Simulation summary

PBEsol ΔSCF on r²SCAN+rVV10 geometries run on (101) face of alpha-cristobalite SiO₂ carrying 4.9 hydroxyls per square nanometre as single silanols, C atom (in C9H24N3O3Zr; bonded to 3 H and N; one of 3 alike) of the adsorbed product of the step O-Zr(NEtMe)3* + O3 → O-Zr(NEtMe)2(NMeCHMe-OOOH)* (earlier: Zr(NEtMe)4 binds at O-H and loses NEtMe as HNEtMe), adsorbed at an areal density of 0.61/nm² (remark: not checked against measurements; the product may have lower forms) finished: core-electron binding-energy shift, C 1s, relative to C bonded to 3 H and N in Zr(NEtMe)4 gas, averaged over 4 such sites = -0.08 eV
HSE06 ΔSCF on r²SCAN+rVV10 geometries run on pristine (001) facet of m-HfO₂, C atom (bonded to H, 2 C and Ru; one of 8 alike) of intact adsorbed RuCp2, adsorbed at an areal density of 0.95/nm² (remark: not checked against measurements; the surface is metastable, as it has a lower form; a bond of the surface opens) finished: core-level C 1s binding-energy shift (relative to C bonded to H, 2 C and Ru in gaseous RuCp2) = 0.58 eV
r²SCAN ΔSCF on r²SCAN+rVV10 geometries run on bare β-Si3N4(0001), C atom (bonded to 3 H and Si; one of 2 alike) of intact adsorbed SiMe2(NMe2)2, coverage 0.67 per nm² (remark: not checked against measurements; the surface is metastable, as it has a lower form; at best metastable, as a reacted form is lower) finished: carbon 1s core-level shift (CLS) vs. the C atom with 3 H and one Si as nearest neighbours in the free SiMe2(NMe2)2 molecule = 0.74 eV, initial-state C 1s binding-energy shift vs. C bound to 3 H and Si in gas-phase bis(dimethylamino)dimethylsilane = 1.75 eV, final-state screening contribution to the C 1s core-level shift vs C bound to 3 H and one Si in gaseous bis(dimethylamino)dimethylsilane = -1.01 eV
HSE06 ΔSCF on r²SCAN+rVV10 geometries run on bare amorphous Al2O3, C atom (in C2H3O2; bonded to 3 H and C) of reacted acetic acid (split into C2H3O2 (on Al) and H (on O)), coverage 0.90 per nm² (remark: not checked against measurements; one small patch, and a learned potential made the glass; other products may be lower) finished: C 1s BE shift (reference: C attached to C and 3 H in AcOH vapor) = -0.52 eV